Calculated properties

PdCl2 in P4/mmm was studied in DFT (PBE), where its ρ_calc equals 2.91 g/cm3, its E_compound − E_competing phases equals 85 meV/atom and its atomisation energy per atom equals 2.65 eV/atom. Experiment gives PdCl2 (phase not stated) a density of 4 g/cm³ (291 K) and a cohesive energy of 2.83 eV per atom (heats of formation).
Within DFT (PBE), Ga2LaH in P3m1 is found to have a ρ_calc of 6.42 g/cm3, an E_compound − E_competing phases of -7 meV/atom, an atomisation energy per atom of 3.54 eV/atom and an electronic DOS g(EF) of 0.05 per eV per atom.